{"compound": "FeRh2Ge", "space_group": "Fm-3m", "method": "r2SCAN", "formation energy per atom [eV per atom]": -0.34}
{"compound": "La2GaTe", "space_group": "P4/mmm", "method": "HSE06", "formation energy per atom [eV per atom]": -1.17}
{"compound": "ScMnSn", "space_group": "Pnma, No. 62", "method": "r2SCAN", "remark": "doubtful: it includes the strain energy of another functional's geometry", "formation energy per atom [eV per atom]": -0.45}
{"compound": "Cu2HgSnS4", "space_group": "Ama2, No. 40", "method": "r2SCAN", "formation energy per atom [eV per atom]": -0.32}
{"compound": "C4H7I2NTe2", "space_group": "Cc, No. 9", "method": "SevenNet-l3i5 (machine-learned potential)", "formation energy per atom [eV per atom]": -0.05}
{"compound": "LiClF6", "space_group": "R-3", "method": "HSE06", "formation energy per atom [eV per atom]": -0.97}
{"compound": "BaRh2Sb2", "space_group": "I4/mmm, No. 139", "method": "rev-vdW-DF2", "remark": "doubtful: it includes the strain energy of another functional's geometry", "formation energy per atom [eV per atom]": -0.55}
{"compound": "Zr3Sb4", "space_group": "I4/mmm, No. 139", "method": "LAK", "remark": "doubtful: it includes the strain energy of another functional's geometry", "formation energy per atom [eV per atom]": -0.50}
{"compound": "MgHfZrAg", "space_group": "P4mm, No. 99", "method": "vdW-DF-C09", "remark": "doubtful: it includes the strain energy of another functional's geometry", "formation energy per atom [eV per atom]": -0.11}
{"compound": "Ba2CN2H2", "space_group": "P-3m1, No. 164", "method": "rev-vdW-DF2", "formation energy per atom [eV per atom]": -0.75}
{"compound": "TiNb3Co7Al", "space_group": "R3m", "method": "r2SCAN", "remark": "doubtful: it includes the strain energy of another functional's geometry", "formation energy per atom [eV per atom]": -0.15}
{"compound": "Sr2CrNbO6", "space_group": "Fm-3m", "system": "spins ferromagnetic", "method": "RPA@r2SCAN", "formation energy per atom [eV per atom]": -3.02}
{"compound": "Cr2Hf2C3", "space_group": "C2/m, No. 12", "method": "RPA@r2SCAN", "formation energy per atom [eV per atom]": -0.60}
{"compound": "Sc4ZrSe", "space_group": "C2/c", "method": "r2SCAN", "formation energy per atom [eV per atom]": -0.48}
{"compound": "Pt2Ni9Ge", "space_group": "I4/mmm, No. 139", "system": "I4/mmm configuration, 56% heteroatomic pairs", "method": "r2SCAN", "formation energy per atom [eV per atom]": -0.12}
{"compound": "Rh2Ga2Ge", "space_group": "P-3m1", "method": "RPA@r2SCAN", "formation energy per atom [eV per atom]": -0.49}
{"compound": "MgSc4InC2", "space_group": "P-6m2, No. 187", "method": "r2SCAN", "formation energy per atom [eV per atom]": -0.59}
{"compound": "Hg2Cd2SeTe3", "space_group": "P3m1, No. 156", "method": "r2SCAN", "formation energy per atom [eV per atom]": -0.37}
{"compound": "Mg3Ru2In2", "space_group": "R-3m, No. 166", "method": "r2SCAN", "formation energy per atom [eV per atom]": -0.13}
{"compound": "Tl2SnCl6", "space_group": "Fm-3m", "method": "WC", "remark": "doubtful: it includes the strain energy of another functional's geometry", "formation energy per atom [eV per atom]": -1.03}
{"compound": "GaAlAsSb", "space_group": "Pmc21, No. 26", "method": "SG4", "formation energy per atom [eV per atom]": -0.15}
{"compound": "MnCu2Ga", "space_group": "F-43m", "method": "PBEsol", "formation energy per atom [eV per atom]": -0.02}
{"compound": "TaNb2Si6", "space_group": "I212121, No. 24", "system": "I212121 configuration, 33% heteroatomic pairs", "method": "vdW-DF-cx", "remark": "doubtful: it includes the strain energy of another functional's geometry", "formation energy per atom [eV per atom]": -0.58}
{"compound": "Si2CGe", "space_group": "C2/m, No. 12", "method": "BLYP", "remark": "doubtful: a label or description may not fit the structure that was computed", "formation energy per atom [eV per atom]": 1.08}